Crystal & Space group & System & Theory & Remark & Electron effective mass [electron masses] \\
\hline
Li$_4$Ag$_4$S$_3$O & Imm2 & - & GGA-PBEsol & - & 0.38 \\
BN & P-6m2 & 2D slab, 3-layer slab & r2SCAN+rVV10 & - & 0.49 \\
ordered ZnTe0.25Se0.25S0.5 & P-42m, No. 111 & - & GGA-PBEsol & - & 0.13 \\
Te3SeO12 & P-1 & - & GGA-PBE & - & 0.75 \\
α-MgCl$_2$ & R-3m & 2D slab, 2-layer slab & PBEsol+D3 & - & 3.20 \\
ordered InTe$_{0.5}$Se$_{0.5}$ & R3m & 2D slab, 2-layer slab & PBE+D3(BJ) & - & 0.14 \\
Bi$_2$S$_2$ICl & Pmn2$_1$ & - & r2SCAN+D3(BJ) & - & 0.43 \\
K$_2$B$_2$ZrO$_6$ & R-3m & - & GGA-PBEsol & - & 1.05 \\
SnPtS$_4$ & P2/m & - & LDA & - & 0.45 \\
W$_2$MoS$_5$Te & Cm & 2D slab, 2-layer slab & PBE+D3(BJ) & doubtful & 0.85 \\
Cs$_3$Rb$_3$Au$_2$Ge$_8$ & Pmm2 & - & LDA & - & 0.60 \\
ordered MgI$_{1.25}$Br$_{0.75}$ & Cm & - & LDA & - & 0.24 \\
ZrSn$_3$S$_8$ & P2/m & - & LDA & - & 0.53 \\
In3Al3Ga2As8 & Pm & - & LDA & - & 0.05 \\
ScSbSe$_2$Te & R3m & - & PBE+D3(BJ) & - & 0.56 \\
Hf$_2$TiSnS$_8$ & - & 2D slab & GGA-PBEsol & - & 0.35 \\
Al$_2$AsPO$_8$ & I-4 & - & GGA-PBEsol & - & 0.76 \\
Hf$_4$TeS$_3$O$_{20}$ & Pm & - & GGA-PBE & doubtful & 2.09 \\
BiBr$_3$ & P-31m & 2D slab, 1-layer slab & PBE+D3(BJ) & - & 0.50 \\
orthorhombic GeS & Pnma & 2D slab, 2-layer slab & r2SCAN+rVV10 & - & 1.26 \\
Sc4AlN5 & C2/m & - & GGA-PBE & doubtful: the gap is so narrow that the bands may be inverted & 0.26 \\
wurtzite MgO & - & - & GGA-PBEsol & - & 0.34 \\
CaFCl & P3m1 & - & LDA & - & 1.18 \\
CdZn$_5$Te$_2$SSe$_3$ & Cm & - & LDA & - & 0.09 \\
Sn$_3$Se$_2$S$_4$ & P-1 & 2D slab, 2-layer slab & PBEsol+D3 & doubtful & 0.34 \\
Hf$_2$PbSiO$_8$ & I-4m2 & - & mBJ & - & 0.86 \\
ScF3 & Pm-3m & - & WC & doubtful & 1.57 \\
Li$_2$NbBiO$_6$ & R-3 & - & GGA-PBE & - & 0.74 \\
LiAuI$_4$ & P2$_1$/c & - & PBE+D3(BJ) & - & 0.61 \\
In2AlGaSe2Te2 & Pm & sheet, 2 layers & r2SCAN+D3(BJ) & - & 0.23 \\
In2SeS & R3m & - & LDA & - & 0.09 \\
ordered Cd$_{0.25}$Zn$_{0.75}$O & Pm & - & GGA-PBEsol & doubtful: the gap is so narrow that the bands may be inverted & 0.07 \\